Simulation summary

* ZrNa$_{4}$CO$_{6}$ (C2, #5), (010) in-plane biaxial strain of +3%, no out-of-plane cell relaxation: PBE0@PBE computed electronic band gap 5.57 eV
* AlInB$_{2}$N$_{4}$ (P$\bar{6}$m2, #187), lattice fixed to that of GaAlB$_{2}$N$_{4}$: DFT (LDA) (remark: doubtful) density of states N(E) averaged over approximately E$_{F}$ ± 0.2 eV 0.130 states/eV per atom